Simulation summary

* amorphous HfO2 with 6.7 OH per 100 Å² of surface, reaction O-H* + Hf(NMe2)4 → O-Hf(NMe2)3* + HNMe2 (Hf(NMe2)4 = tetrakis(dimethylamido)hafnium) at a full inhibitor layer of isopropanol (bound by iPrOH + OH* → C3H7O* + H2O; 5.0 per nm²), 1.19 nm² surface unit cell: HSE06-D3(BJ)//r2SCAN+rVV10 (remark: not checked against measurements; from a constrained structure, not a true saddle; one patch of a glass that a learned potential made) TS energy relative to separated reactants 3.59 eV, activation energy from the adsorbed state 4.36 eV, ΔETS = ETS(with inhibitor) − ETS(without inhibitor), best site on each surface 5.64 eV